Formula; Symmetry; System; Functional; Remark; Result
β-silicon nitride; P63/m; nearest-neighbor H_i–C_N pair, charge 0, on the N site with 3 Si at 1.73 to 1.74 Å, atom: N with 3 Si at 1.72 to 1.74 Å, 2.5 Å from the defect; PBEsol ΔSCF on r2SCAN geometries; such values missed their lab check; "core-level N 1s binding-energy shift (relative to the same site in the perfect crystal) -0.09 eV; core-level N 1s binding-energy shift (relative to the mean over N's sites in the perfect crystal) 0.00 eV"
(101)-oriented α-cristobalite SiO2 with a single-silanol surface concentration of 4.9 × 10¹⁴ cm⁻²; -; "N atom (in H2HfI2N; bonded to 2 H and Hf; accepting an H bond from O) of the adsorbed product of the step O-HfI3* + NH3 → O-HfI2(NH2)* + HI (earlier: HfI4 binds at O-H and loses I as HI), areal coverage of 0.61 per square nanometer"; r2SCAN ΔSCF on r2SCAN+rVV10 geometries; "not checked against measurements; the product may have lower forms"; "core-level N 1s binding-energy shift (relative to N bonded to 3 H in gaseous NH3) -1.68 eV; initial-state part of the N 1s shift (relative to N bonded to 3 H in gaseous NH3) 0.71 eV; final-state (screening) part of the N 1s shift (relative to N bonded to 3 H in gaseous NH3) -2.39 eV"
bare monoclinic HfO2(-111); -; N atom (bonded to 2 C and Hf) of intact adsorbed HfCp(NMe2)3, coverage 0.76 per nm²; r2SCAN ΔSCF on r2SCAN+rVV10 geometries; not checked against measurements; "core-level N 1s binding-energy shift (relative to N bonded to 2 C and Hf in gaseous HfCp(NMe2)3) -0.54 eV; initial-state part of the N 1s shift (relative to N bonded to 2 C and Hf in gaseous HfCp(NMe2)3) 0.48 eV; final-state (screening) part of the N 1s shift (relative to N bonded to 2 C and Hf in gaseous HfCp(NMe2)3) -1.02 eV"